DFT results

## hydroxylated (101) face of α-cristobalite SiO2 with 4.9 OH nm⁻² present as single silanols, band of the Si-O stretch of O bonded to Hf and Si (mixed with the Hf-O stretch of O bonded to Hf and Si; one mode per cell) at the reacting site after the step O-H* + Hf(OiPr)4 → O-Hf(OiPr)3* + iPrOH, 1.6 nm² surface cell
DFT-PBEsol results
remark: not checked against measurements; another conformer than in r2SCAN+rVV10; the product may have lower forms
integrated IR absorption intensity per cell, polarised along the surface normal: 370 km/mol